First-principles data

amorphous InGaZnO4 of low density (5.53 g/cm³), Zn atom (bonded to 4 O; 3.53 Å from the defect) at an O vacancy holding two H (charge 0; as two H on metals; the missing O was bonded to 2 In and 1 Zn; nearest metals In at 2.0 Å, Zn at 2.1 Å, In at 2.1 Å, Zn at 3.6 Å and Zn at 3.6 Å) by DFT (r2SCAN) (remark: such values missed their lab check; a learned potential made the glass) -> ⁶⁷Zn C_Q 35.8 MHz, electric-field-gradient (EFG) asymmetry η 0.46